compound	symmetry	system	method	remark	result
Zr$_2$NbSi$_2$ (zirconium niobium silicide)	P4/mbm	-	GGA-PBEsol	-	electronic DOS in a window of about ±0.4 eV centered on the Fermi energy 0.492 states/eV per atom
Cd$_2$HgO$_3$ (cadmium mercury oxide)	Imm2	(010) face, 10.8 Å film	HISS+SOC	-	calculated band gap 1.51 eV
La-Rh-Co compound La$_8$Rh$_5$Co	I$\bar{4}$	-	DFT-LDA	-	electronic DOS in a window of about ±0.4 eV centered on the Fermi energy 0.607 states/eV per atom
Zr-Rh-Cu compound ZrRh$_2$Cu	Fm$\bar{3}$m	neutral Zr$_{\mathrm{Cu}}$ center, 32-atom cell	HSE	-	electronic DOS in a window of about ±0.4 eV centered on the Fermi energy 0.295 states/eV per atom
La$_6$CSb$_2$	-	(111) thin film, about 12 Å thick (on the ordered crystal's own axes), with Gd for the outermost La	HSE	-	work function Φ 3.35 eV
HfZrB$_4$ (hafnium zirconium boride)	P6/mmm	(11$\bar{2}$0) face, 4.7 Å film	BEEF-vdW	-	work function Φ 4.31 eV
La3Pt2Cu4	C2/m	-	MACE-MPA-0 (machine-learned potential)	-	lowest optical-branch frequency at the BZ center (negative for an imaginary mode) 44.71 cm⁻¹
t-lanthanum niobate	-	Ga$_{\mathrm{Nb}}$ center, 1 in 8	r²SCAN	-	energy of substitution 8.47 eV
CaTi2Ir3	P4/mmm	(101) surface, 8.7 Å film	r²SCAN	-	surface formation energy 2.24 J m-2
V2Pd	Fmmm	-	MACE-MPA-0 (machine-learned potential)	-	atomic volume 14.1 Å3/atom
Cs$_3$K$_2$RbS$_6$ (cesium potassium rubidium sulfide)	Imm2	-	GGA-PBEsol	-	K$_0$ 14 GPa
Fe-Co-Pd-Ni compound Fe$_6$Co$_2$PdNi$_3$	P2/m	Cu$_{\mathrm{Co}}$ center, 1 in 4	WC	-	electronic DOS in a window of about ±0.4 eV centered on the Fermi energy 0.866 states/eV per atom; spin polarization around the Fermi energy -43.66 %; total spin magnetic moment of the cell 40.58 μ_B; largest atomic spin magnetic moment 2.643 μ_B
Pt-Al compound Pt$_5$Al	P4/mmm	-	r²SCAN+SOC	doubtful: it includes the strain energy of another functional's geometry	heat of formation -0.40 eV atom⁻¹
RbGaP (rubidium gallium phosphide)	C2/m	neutral Va$_{\mathrm{Rb}}$ center, 36-atom cell, from the pure elements	GGA-PBEsol	-	E$_f$ 0.98 eV
Pd$_3$Te$_4$ (palladium telluride)	R$\bar{3}$m	-	r²SCAN	doubtful: two programs disagree under PBEsol	heat of formation -0.34 eV atom⁻¹
Ca$_5$Se$_4$Te	I4/m	(001) face, 6.0 Å film	r²SCAN	-	conduction band minimum below the vacuum level 2.35 eV